α-cristobalite SiO2(101) with 4.9 single silanols per nm², band of the umbrella of CH3 bonded to O (3 modes per cell) at the reacting site after the step Hf-O-H* + Ti(OMe)4 → Hf-O-Ti(OMe)3* + MeOH (earlier: HfCl4 binds at O-H and loses Cl as HCl, then H2O replaces the grafted group's Cl with OH, releasing HCl (three times)), 1.6 nm² cell by rev-vdW-DF2 (remark: not checked against measurements; the product may have lower forms) => integrated IR absorption intensity per cell, polarised along the surface normal 2.9 km/mol
copper (Cu) (space group Fm-3m), 1/2⟨110⟩ 60-degree dislocation, 1/2⟨110⟩(111) slip system, dislocation line along ⟨110⟩, dipole array with a core–core distance of 22 Å by PBEsol (remark: not checked against measurements) => ΔV/L of the dislocation 1.7 Å³/Å
bare GaN(10-10), surface Ga atom (bonded to 3 N, and to O of the adsorbate; 0.1 Å below the adsorbate-free surface's top heavy atom) beside intact adsorbed hexafluoroacetylacetone (enol), coverage 1.01 per nm² by HSE06 ΔSCF on r2SCAN+rVV10 geometries (remark: its lab check passed, but had no case like this; at best metastable, as a reacted form is lower) => ΔBE(Ga 2p3/2) vs. the substrate peak 0.49 eV
a regular O atom near the interface of Al2O3 on As-terminated In0.5Ga0.5As(001), 1.5 Å into the amorphous Al2O3 from interface 1, the upper As-terminated (001) face of In0.5Ga0.5As against Al2O3, total charge +1, reaction: H in a bond of the channel → H on the interface's O by HISS (remark: one path at one site in one model; an end point may not be fully relaxed; the path dips below its start; the reactants have a lower arrangement; not checked against measurements) => reaction energy -0.47 eV
gaseous Pt(CO)2(py), name: dicarbonyl(pyridine)platinum by G0W0@ωB97X-D3(BJ)//ωB97X-D3(BJ) (remark: not checked against measurements) => negative of the energy of occupied level 1 relative to vacuum, counted from the highest, degenerate levels grouped 8.0 eV, negative of the energy of occupied level 2 relative to vacuum, counted from the highest, degenerate levels grouped 8.5 eV, negative of the energy of occupied level 3 relative to vacuum, counted from the highest, degenerate levels grouped 8.9 eV, negative of the energy of occupied level 4 relative to vacuum, counted from the highest, degenerate levels grouped 9.5 eV, negative of the energy of occupied level 5 relative to vacuum, counted from the highest, degenerate levels grouped 10.4 eV, negative of the energy of occupied level 6 relative to vacuum, counted from the highest, degenerate levels grouped 11.4 eV
corundum (alumina), Zn–Zr defect pair (Zn_Al–Zr_Al), charge 0, atom: Zn with 6 O at 1.91 to 2.30 Å, part of the defect by r2SCAN => Zn Bader charge q (ground state) 1.33 e
H-terminated diamond(111) (one H per surface C atom), band of the antisymmetric C-H stretch of CH3 bonded to N (the lower in wavenumber of 2 such; 6 modes per cell) at the reacting site after the step C-H* + Hf(NMe2)4 → C-Hf(NMe2)3* + HNMe2, 0.9 nm² supercell by r2SCAN+rVV10 (remark: the product may have lower forms) => average length of the stretching bonds 1.102 Å, Cartesian IFC between the bonded atoms in the bond direction 27.1 eV/Å²
reaction Al(Cp)* → Al* + (Cp)* on Al-terminated D023-ZrAl3(110) by optB88-vdW//rev-vdW-DF2 (remark: the same calculation in rev-vdW-DF2 missed its lab check) => activation energy from the adsorbed reactant 0.59 eV, apparent activation energy relative to the gas-phase reactant -1.11 eV
a-In-Ga-O (cation ratio In:Ga = 1:2), Ga atom (bonded to 4 O at 1.81 to 1.88 Å), pristine structure from quench run 3 by r2SCAN with semicore states (remark: such values missed their lab check; a learned potential made the glass) => nuclear quadrupole coupling constant C_Q of ⁷¹Ga 12.0 MHz
CH2CHNH2 adsorbate on NiAl(100), Al-terminated by rev-vdW-DF2 (remark: this method missed its lab check on binding energies) => harmonic ΔG_ads at 200 °C, 10 Pa -1.17 eV, harmonic ΔG_ads at 300 °C, 10 Pa -0.88 eV, harmonic ΔG_ads at 400 °C, 10 Pa -0.60 eV
monoclinic HfO2(001) on amorphous SiO2, O atom (bonded to 1 H at 0.98 Å and 2 Hf at 2.04 to 2.17 Å; bonded to the added H; 0.7 Å into the monoclinic HfO2 from the interface) at interstitial H (charge +1; 0.2 Å into the monoclinic HfO2 from the interface) in a stack by HSE06 ΔSCF (remark: atoms' shifts narrowly missed their lab check; one small model of the interface) => O 1s CLS vs. the same atom with the defect absent 2.34 eV
dinickel silicide (Ni2Si) (space group Pnma), interstitial P diffusion, in its equilibrium configuration P kicks out a host Si atom and occupies its site by RPBE on rescaled r2SCAN geometries (remark: not checked against measurements; the lowest interstitial has a host atom off its site, which may take a high barrier to reach; in the undisturbed crystal it would dissolve less, bind to vacancies more strongly and perhaps move faster; the small cell strains the saddle, raising its energy; reaching this path from the most stable site may cost more) => E_m (3D diffusion, without ZPE) 0.73 eV, E_m for 3D diffusion (incl. r2SCAN ZPE) 0.71 eV
CH3CHOH adsorbed on Mo(110) in the presence of 1.7 preadsorbed ethylbenzene molecules per nm², 1.75 nm² cell, PhEt: ethylbenzene by r2SCAN+rVV10//rev-vdW-DF2 (remark: the same calculation in rev-vdW-DF2 missed its lab check on clean surfaces; the search may have missed a lower arrangement of the layer) => energy of formation from CH4(g), H2O(g) and H2(g) 1.29 eV
ordered Hf0.5Zr0.5O2 (space group Pc), Y–H defect pair (Y_Zr–H_i), polar o-phase, (001) planes stacked Hf/Zr/Hf/Zr, q = -2 by r2SCAN (remark: such values missed their lab check) => O 1s BE(defective) − BE(pristine), initial state only, single atom, higher-valued of 2 kinds of site at 3.1 Å from the defect centre -0.16 eV, initial-state ΔBE(O 1s) vs. defect-free crystal (single atom at r = 3.2 Å from defect center) -0.53 eV, initial-state ΔBE(O 1s) vs. defect-free crystal (single atom at r = 3.3 Å from defect center) -0.44 eV, initial-state O 1s core-level binding energy shift relative to pristine bulk for an atom 3.4 Å from the defect center (3rd highest value among 3 inequivalent site types at that distance) -0.55 eV, initial-state O 1s core-level binding energy shift relative to the pristine crystal for an atom 3.4 Å from the defect center (2nd highest value among 3 inequivalent site types at that distance) -0.38 eV, oxygen 1s initial-state core-level shift (CLS) in binding energy with respect to the pristine crystal, for the one atom with the highest value among 3 inequivalent types 3.4 Å from the center of the defect -0.10 eV
reaction Ni(dmap)2* → Ni(CH3N(CH3)CHCH(CH3)O)(dmap)* + H* on Ni/Si-terminated NiSi(111) precovered with 5.2 Cl per nm², 1.54 nm² cell, dmap: 1-dimethylamino-2-propoxide by harmonic transition-state theory on rev-vdW-DF2 (remark: this method missed its lab check on clean surfaces' barriers; the layer rearranges into a higher form than its reference, and a lower one may exist; the search may have missed a lower arrangement of the layer; may be too fast, as any rise to the separated fragments isn't counted) => log10(k_f/s⁻¹) at 200 °C 1.9, log10(k_f/s⁻¹) at 300 °C 3.8, log10(k_f/s⁻¹) at 400 °C 5.2, log10 of the reactive uptake coefficient at 300 °C, excluding site blocking by the layer 0.0
uncoated rutile-phase TiO2(110), ordered monolayer of the amine C4H11N (R-NH2 → RNH2*, R = butyl), 5.23 molecules/nm², 2 per cell by rev-vdW-DF2 (remark: this kind of calculation missed its lab check; sensitive to the slab's thickness; such changes were mostly too negative; not every molecule is bonded to the surface) => work function change upon coating (vacuum level shift, no band bending) -1.81 eV
bare W(110), C atom (bonded to 2 H, N and C) of intact adsorbed BuNH2, coverage 0.88 per nm² by PBEsol ΔSCF on r2SCAN+rVV10 geometries (remark: its lab check passed, but had no case like this) => BE(C 1s) relative to the Fermi edge with single-line experimental calibration 285.92 eV
O adsorbed on clean Ir(111), coverage 3.9 nm⁻², reaction O(g) → O(surface), surface unit cell of 0.76 nm² by rev-vdW-DF2//r2SCAN+rVV10 (remark: r2SCAN+rVV10 missed its lab check) => average reaction energy from zero to this coverage -4.94 eV
Cl adatom on N(CH3)2-precovered, Si-terminated Mo3Si(110) (3.7 N(CH3)2 per nm²), 1.35 nm² surface supercell by rev-vdW-DF2 (remark: the layer rearranges into a higher form than its reference, and a lower one may exist; the search may have missed a lower arrangement of the layer) => net Bader charge of the adsorbate -0.63 e, Δφ on adsorption 0.27 eV, wavenumber of the stiffest harmonic adsorbate mode 229 cm⁻¹
alpha-gallium oxide, Na-for-Ga substitution (Na_Ga) by DD-RSH-CAM (remark: a further charge may be stable) => most positive stable charge state 3 e
ferroelectric LiTaO3 (space group R3c), Pd on Ta's site by r2SCAN (remark: the spin is unsure) => local magnetic moment on the Pd atom in charge state -4, within its PAW sphere 0.78 Bohr magnetons
monoclinic hafnium oxide, Mg–Zr defect pair (Mg_Hf–Zr_Hf), charge -1, spin 1/2, about C1 symmetry, nucleus: O with 3 Hf at 2.04 to 2.18 Å, 2.71 Å from the atom with the most spin by HSE06 (remark: this charge is never the stable one; the sign means little, as η is near 1) => oxygen-17 quadrupole coupling constant (QCC) 1.33 MHz, asymmetry of the EFG tensor 0.90
bare RuAl(110), ordered monolayer of the thiol C8H18S (R-SH → RS* + ½ H2, R = octyl) by optB88-vdW on rev-vdW-DF2 geometries (remark: this kind of calculation missed its lab check; r2SCAN+rVV10's magnetism here may be an artefact) => energetically most favorable coverage on a per-molecule basis (out of 3.19, 3.99 and 5.32) 3.99 molecules/nm²
ordered Sc0.125Al0.875N (space group Cm), Au at an interstitial site (Au_i), ordered alloy by HSE06 (remark: a lower state may be missing; spin-orbit coupling matters here, and is left out; less sure for a partly filled d or f shell; the host's gap may be too narrow; this method missed its lab check) => charge-state transition level (+/−) referenced to the VBM 3.94 eV, charge-state transition level (+/−) under the CBM 1.40 eV
c-indium oxide, F–H defect pair (F_i–H_i), overall spin moment 1 μB when the defect charge is +1, 0 μB when it is 0 by DD-r2SCAN (remark: such values missed their lab check) => effective mode energy in charge state +1, one-dimensional +1/0 configuration coordinate 23 meV, relaxation energy in charge state 0, from the equilibrium geometry of charge state +1 1.16 eV, Huang-Rhys parameter for charge state 0, from the relaxed geometry of charge state +1 37, effective mode energy in charge state 0, one-dimensional +1/0 configuration coordinate 28 meV, PL FWHM (0 K, electron capture, initial charge +1) 0.49 eV
N vacancy with added F near the HfO2/GaN(0001) interface, distance from interface 1 1.5 Å, within GaN, (0001) Ga-face in contact with HfO2 by TASK (remark: one site in one model; shallow levels aren't counted; includes a wider rearrangement of the stack; its depth differs with its charge) => thermodynamically stable charge state for E_F at the GaN valence band maximum 2 e, charge state with the lowest formation energy for E_F at the CBM of GaN 0.00 e
amorphous In-Ga-Zn oxide (In:Ga:Zn = 3:1:1), Ga atom (with a share of the trapped electrons; neighbours O at 1.87, 1.87 and 1.93 Å; nearest metal In at 2.65 Å; 3.41 Å from the defect) at interstitial H (charge -1; as a hydroxyl; nearest metals Ga at 2.4 Å, In at 2.5 Å, In at 2.6 Å, Ga at 2.9 Å and In at 3.1 Å) by r2SCAN (remark: not checked against measurements; a learned potential made the glass; it may ionize in a larger cell; metals trap two of the electrons, and in HSE06 such forms are almost never as stable as charge +1; includes a lasting rearrangement of the glass; without the cell's charged background, about 0.2 eV higher per unit of positive charge; with the core hole its sign may differ) => initial-state contribution to the Ga 1s binding energy shift from the average over Ga atoms in the defect-free film -0.03 eV, Ga 1s binding energy shift in the initial-state approximation, relative to the same atom without the defect 0.23 eV
CH3(ads) on Si-terminated t-MoSi2(112) (O precoverage = 12.1 nm⁻²), 1.24 nm² surface supercell by RPBE//rev-vdW-DF2 (remark: the same calculation in rev-vdW-DF2 missed its lab check on clean surfaces; the surface itself rearranges; the layer rearranges into a higher form than its reference, and a lower one may exist; the layer has a lower arrangement that the search missed; may include a further rebuilding of the surface) => binding energy to the surface (negative if bound) -2.76 eV, weakening of adsorption relative to the clean surface (positive if weaker) -0.27 eV
interstitial O near the a-Al2O3/a-In3GaZn2O8 interface, depth 7.3 Å in a-In3GaZn2O8 from interface 2, q = +2: 1 In, 1 O and 1 Zn neighbours, q = -2: 2 In and 2 Zn neighbours by HSE06 (remark: one site in one model) => net spin moment, q = 0 0.00 Bohr magnetons, shortest bond length of the O atom, to O, charge state 0 1.448 Å, intrinsic atomic orbital charge, O atom, q = 0 -0.55 e
wurtzite-structure Zn0.67Mg0.33O with 8.33% cation-site occupancy by gallium and 4.17% charge-compensating metal-site vacancies, zero pressure, one Zn26Mg16Ga4O48 SQS by r2SCAN+rVV10 => unit-cell volume per cation site 23.19 Å3, c-to-a ratio 1.569, mean wurtzite u value 0.3952
ligand exchange between [Hf(C2O4)2(OH)2(H2O)]²⁻ and C2H2O4 in water (yielding [Hf(C2O4)3(H2O)2]²⁻ + H2O), ligand, in any protonation state: oxalate by ωB97M-V/C-PCM//B3LYP-D4 with no outer waters (remark: not checked against measurements, and ωB97M-V/SMD's mean absolute error on binding constants is 9.3 log units) => logarithmic equilibrium constant log K at 25 °C 12.9
near-surface N migration away from the bulk at stepped Ru(10-15), 1.0 at./nm² of N, subsurface-to-surface migration between the most stable sites, starting depth up to 2.15 Å by BEEF-vdW on rescaled rev-vdW-DF2 geometries (remark: the same calculation in rev-vdW-DF2 missed its lab check) => effective barrier for the overall process, ZPE not included 0.01 eV